Calculated properties

monoclinic CoMn2Ni6 intermetallic (C2/m, monoclinic); r²SCAN; DOS within ~0.2 eV of EF: 0.676 states/eV per atom; spin polarization near the Fermi level: -52.28 %; largest on-site spin moment: 3.472 Bohr magnetons
CdAuSn (F-43m); GGA-PBEsol; DOS within ~0.2 eV of EF: 0.309 states/eV per atom; mean Fermi speed: 11.05 10⁵ m/s
tetragonal MgZrHg intermetallic (P4/nmm, tetragonal); LDA; DOS within ~0.2 eV of EF: 0.575 states/eV per atom
orthorhombic NbZr5C2As2 (Amm2, orthorhombic), using the Ti5NbC2As2 cell parameters; vdW-DF2 (remark: doubtful); DOS within ~0.2 eV of EF: 0.332 states/eV per atom
cubic VCrMnGe (vanadium chromium manganese germanide) (F-43m, cubic); WC (remark: doubtful); DOS within ~0.2 eV of EF: 0.838 states/eV per atom; mean Fermi speed: 2.017 10⁵ m/s; local orbital moment on the most magnetic species: 0.013 Bohr magnetons
trigonal BaRh2S6 (barium rhodium sulfide) (P-31m, trigonal); r2SCAN+SOC; DOS within ~0.2 eV of EF: 0.471 states/eV per atom
SnSe2 (R3m), at 0.5 GPa; r2SCAN+D3(BJ); DOS within ~0.2 eV of EF: 0.272 states/eV per atom; mean Fermi speed: 4.858 10⁵ m/s
orthorhombic PbSnHgTe3 (lead tin mercury telluride) (Imm2, orthorhombic); v2-sregTM; DOS within ~0.2 eV of EF: 0.347 states/eV per atom
orthorhombic Sc4BiTe3 (scandium bismuth telluride) (Pmmm, orthorhombic); optB88-vdW; DOS within ~0.2 eV of EF: 0.726 states/eV per atom
rhombohedral Ca2Ni3As (calcium nickel arsenide) (R-3m, rhombohedral), strained +3.6% in shear between [0001] and [11-20]; GGA-PBEsol; DOS within ~0.2 eV of EF: 0.550 states/eV per atom; strain energy Es: 2.242 meV per atom; shear stress: 1.272 GPa
monoclinic Sr2CuPBi (P21/m, monoclinic); LDA; DOS within ~0.2 eV of EF: 0.577 states/eV per atom
orthorhombic BaAg2ZnSb (barium silver zinc antimonide) (Imm2, orthorhombic); r²SCAN; DOS within ~0.2 eV of EF: 0.287 states/eV per atom